gas-phase dissociation WCpH2 → WH2 + Cp / PBE0-D3(BJ)//ωB97X-D3(BJ) (remark: not checked against measurements; a ground state's spin is unsure) / 0 K bond dissociation energy: 4.17 eV
gas-phase bond fission of SCl3 yielding SCl2 + Cl / B2GP-PLYP-D3(BJ)//ωB97X-D3(BJ) (remark: not checked against measurements) / 0 K bond dissociation energy: 0.70 eV
gas-phase dissociation SiH3(dmae) → SiH2(dmae) + H, dmae: 2-dimethylaminoethoxo / PBE0-D3(BJ)//ωB97X-D3(BJ) (remark: not checked against measurements) / 0 K bond dissociation energy: 3.61 eV
gas-phase dissociation PMe2(NHMe) → PMe(NHMe) + CH3 / B2GP-PLYP-D3(BJ)//ωB97X-D3(BJ) (remark: not checked against measurements) / 0 K bond dissociation energy: 2.83 eV
gas-phase dissociation SiH3(NsBu2) → SiH3 + NsBu2 / ωB97M-V//ωB97X-D3(BJ) (remark: not checked against measurements) / 0 K bond dissociation energy: 3.75 eV
GeH(NH2) + NH2 dissociation channel of the isolated GeH(NH2)2 molecule / ωB97M-V//ωB97X-D3(BJ) (remark: not checked against measurements) / 0 K bond dissociation energy: 1.79 eV
the gas-phase dissociation SiF4(NMe3) → SiF4 + NMe3 / B2GP-PLYP-D3(BJ)//ωB97X-D3(BJ) (remark: not checked against measurements) / 0 K bond dissociation energy: 0.49 eV
the gas-phase dissociation SiH2(OSiH3) → SiH(OSiH3) + H / r2SCAN-D4//ωB97X-D3(BJ) (remark: not checked against measurements) / 0 K bond dissociation energy: 2.69 eV